Calculated properties

InGaZnO4 in a low-density amorphous state at 4.75 g/cm³, In atom (neighbours O at 2.07, 2.09, 2.15, 2.16 and 2.25 Å; nearest metal Ga at 2.98 Å; 2.73 Å from the defect) at an O vacancy holding two H (charge +1; as two H on metals; the missing O was bonded to 1 In and 3 Zn; nearest metals Zn at 1.8 Å, In at 2.0 Å, Zn at 2.1 Å, Zn at 3.0 Å and Zn at 3.1 Å) by HSE06 on r2SCAN geometries (remark: a learned potential made the glass; the structure isn't a minimum in HSE06; this form is never the stable one in HSE06) -> net s spin on the atom (in its PAW sphere) -0.002 electrons, net p spin on the atom (in its PAW sphere) -0.001 electrons, net d spin on the atom (in its PAW sphere) 0.001 electrons